{"compound": "PdAg4Cd2In", "space_group": "R-3m", "method": "BLYP", "DOS near EF (about ±0.2 eV) [states/eV per atom]": 0.307}
{"compound": "Nb2CAl MAX phase", "space_group": "No. 194", "method": "PBE", "DOS near EF (about ±0.2 eV) [states/eV per atom]": 0.408}
{"compound": "ordered IrGe0.5Si0.5", "space_group": "No. 11", "method": "PBE", "DOS near EF (about ±0.2 eV) [states/eV per atom]": 0.505}
{"compound": "La2Bi", "space_group": "No. 139", "method": "BLYP", "DOS near EF (about ±0.2 eV) [states/eV per atom]": 1.375}
{"compound": "Hf2Nb3C5", "space_group": "No. 166", "method": "r2SCAN", "DOS near EF (about ±0.2 eV) [states/eV per atom]": 0.285}
{"compound": "rhombohedral Ni3S2", "method": "LDA (VWN)", "DOS near EF (about ±0.2 eV) [states/eV per atom]": 0.412}
{"compound": "ordered Si1.5Sn0.5C", "space_group": "No. 156", "system": "P = 6 GPa", "method": "LAK", "DOS near EF (about ±0.2 eV) [states/eV per atom]": 0.254}
{"compound": "GaNbSe4", "space_group": "No. 10", "system": "+1.6% isotropic strain within the (100) plane", "method": "PBEsol", "DOS near EF (about ±0.2 eV) [states/eV per atom]": 0.380}